Computed values

Q: What does DFT-PBEsol give for ZrTi2PtSi4 (space group Pm) (biaxially strained by -1.5% in the (001) plane, cell otherwise fixed)?
A: The average DOS within approximately ±0.2 eV of the Fermi level is 0.574 states/eV per atom, the strain energy is 8.251 meV/atom and the mean in-plane stress (negative in compression) is -5.765 GPa.

Task: estimate the DFT-r2SCAN result for PdNiAu2Sn4 (space group P-3m1).
Answer: average DOS within approximately ±0.2 eV of the Fermi level 0.383 states/eV per atom

Q: What does DFT (LDA) give for ZnGePAs (space group R3m) (-1% equibiaxial strain in (0001))?
A: The average DOS within approximately ±0.2 eV of the Fermi level is 0.208 states/eV per atom, the average Fermi velocity is 4.851 10⁵ m/s, the strain energy is 2.065 meV/atom and the mean in-plane stress (negative in compression) is -1.618 GPa.

Task: estimate the DFT-r2SCAN result for siderite (iron carbonate) (uniaxially strained by -1.5% along [1-100]).
Answer: average DOS within approximately ±0.2 eV of the Fermi level 0.827 states/eV per atom, electron spin polarization in an energy window around EF -100 %, max. atomic spin moment ms 3.675 Bohr magnetons, strain energy 1.183 meV/atom and σ (uniaxial, tension positive) -2.371 GPa
Measurements on unstrained FeCO3 (calcite type, R-3c) find an ordered moment of 5 μB (for Fe, neutron diffraction).

Q: What does GFN1-xTB (tight binding) give for FeB3N4 (space group P-6m2)?
A: The average DOS within approximately ±0.2 eV of the Fermi level is 0.139 states/eV per atom, the Hill-averaged shear modulus GH is 44.96 GPa, the Young's modulus E in the Hill approximation is 120.5 GPa, the C11 is 644.3 GPa, the C12 is 379.2 GPa and the C13 is 6.76 GPa.

Task: estimate the DFT-PBE result for Pt2AuAg (space group P2/m) (-1.5% equibiaxial strain in (001)).
Answer: average DOS within approximately ±0.2 eV of the Fermi level 0.481 states/eV per atom, strain energy 7.789 meV/atom and mean in-plane stress (negative in compression) -5.293 GPa

Task: estimate the DFT (LDA) result for ordered Zr0.5Ti0.5C (space group R-3m).
Answer: average DOS within approximately ±0.2 eV of the Fermi level 0.150 states/eV per atom, average Fermi velocity 5.506 10⁵ m/s and E − E(C2/m) -16.90 meV/atom

Task: estimate the DFT-PBE result for Ga2CO (space group P-6m2).
Answer: average DOS within approximately ±0.2 eV of the Fermi level 0.098 states/eV per atom

Q: What does AM05 give for Pd5InAs (space group P4/mmm) (+1% biaxial strain in the (001) plane)?
A: The average DOS within approximately ±0.2 eV of the Fermi level is 0.195 states/eV per atom.

Task: estimate the DFT-PBEsol result for Ti3MoCN3 (space group Amm2) (-3% equibiaxial strain in (001)).
Answer: average DOS within approximately ±0.2 eV of the Fermi level 0.306 states/eV per atom, strain energy 43.24 meV/atom and mean in-plane stress (negative in compression) -25.28 GPa

Task: estimate the SCAN result for GaH2F (space group P4/mmm).
Answer: average DOS within approximately ±0.2 eV of the Fermi level 0.051 states/eV per atom

Task: estimate the DFT-PBE result for TiBiFe2O6 (space group R3) (uniaxially strained by -2.25% along [11-20]) (remark: doubtful: the cells may differ in a second way, such as a distortion that only some of them made, so their differences needn't come from the stated change).
Answer: average DOS within approximately ±0.2 eV of the Fermi level 0.584 states/eV per atom, electron spin polarization in an energy window around EF -3.93 %, max. atomic spin moment ms 3.433 Bohr magnetons, strain energy -0.433 meV/atom and σ (uniaxial, tension positive) -2.802 GPa